Simulation summary

compound, case, method, remark, result
C at the Cu(111)/TiN(111) coincidence interface with Ti-terminated TiN, "most stable site, one solute atom per 0.66 nm², matched at 4:3 surface cells, rotated by 30°, TiN strained by -2.4% and -2.4%", r2SCAN, "an idealized interface, with no sites tried inside the TiN", shortest C-Cu distance from the solute 1.94 Å; shortest C-Ti distance from the solute 2.09 Å; Bader charge of the C solute -1.49 e; Voronoi volume of the C solute 8.3 Å³
C solute atom at the [1-10]-axis Σ11 symmetric tilt CSL boundary on the (332) plane of fcc Cu, "most stable site, one solute atom per 1.20 nm²", r2SCAN, -, shortest C-Cu distance from the solute 2.04 Å; Bader charge of the C solute -1.03 e; Voronoi volume of the C solute 7.9 Å³
C segregant at the O-terminated Cu(111)/SiO2(0001) coincidence interface (SiO2 as α-quartz), "most stable site, one solute atom per 0.66 nm², matched at 4:1 surface cells, rotated by 0°, SiO2 strained by 2.8% and 2.8%", r2SCAN, "an idealized interface, with no sites tried inside the SiO2; a lower, rearranged form isn't counted", shortest C-Cu distance from the solute 1.89 Å; Bader charge of the C solute -0.94 e; Voronoi volume of the C solute 8.3 Å³